Simulation summary

compound	space group	system	method	conduction band minimum below the vacuum level [eV]	experiment
B4NP2As	Cm, #8	(010)-oriented surface, 7.6 Å thick film	HSE06 hybrid DFT	4.22	-
LaCuO3	P21/c, #14	(001)-oriented surface, 12.5 Å thick film	HSE06 hybrid DFT	3.20	-
Cs2RhF4Cl2	I4/mmm, #139	(100)-oriented surface, 13.8 Å thick film	HSE03	5.62	-
magnesium selenate (MgSeO4)	I-4, #82	(100)-oriented surface, 10.8 Å thick film	DFT-LDA	5.18	-
Sc4GaN5	Immm	(010) surface, 8.9 Å film	SCAN+rVV10	3.07	-
InGaS2	C2/c, #15	(010)-oriented surface, 11.9 Å thick film	HISS	5.35	-
AgInS2	Pna21	(100) surface, 14.0 Å film	vdW-DF2	5.30	-
strontium titanium oxide (SrTiO3)	P21/m, #11	(010)-oriented surface, 3.8 Å thick film	DFT (PBEsol)	1.65	SrTiO3 (Pm-3m): electron affinity = 3.9 eV